First-principles data

According to r²SCAN ΔSCF on r²SCAN+rVV10 geometries, a Mo atom (bonded to O and 4 Cl, and to O of the surface) of intact adsorbed MoOCl4 on HfO2(-111) (monoclinic, clean surface) (adsorption density 0.76 nm⁻²) (remark: not checked against measurements; less sure, as electrons probably drifted into a level that the hole pulls down; less sure for a transition metal in a compound) has a Mo 3d5/2 binding energy shift vs. gaseous MoOCl4 (reference Mo bonded to O and 4 Cl) of -2.16 eV and a final-state component of the Mo 3d5/2 core-level shift (CLS) vs. Mo bonded to O and 4 Cl in gas-phase MoOCl4 of -1.45 eV.

At the HSE06 ΔSCF on r²SCAN+rVV10 geometries level, a Mo atom (in Cl3Mo; bonded to 3 Cl, and to 2 O of the surface) of the adsorbed product of the step O-H* + O-MoCl4* → (O)2MoCl3* + HCl (earlier: MoCl5 binds at O-H and loses Cl as HCl) on a-SiO2 (4.1 OH/nm²) (adsorption density 0.69 nm⁻²) (remark: not checked against measurements; one small patch, and a learned potential made the glass; the surface is metastable, as it has a lower form; the product may have lower forms; less sure, as electrons probably drifted into a level that the hole pulls down; about the mean of a spin-split line; functionals disagree widely; less sure for a transition metal in a compound) shows a core-level Mo 3d5/2 binding-energy shift relative to Mo bonded to 6 C in gaseous hexacarbonylmolybdenum of 4.65 eV.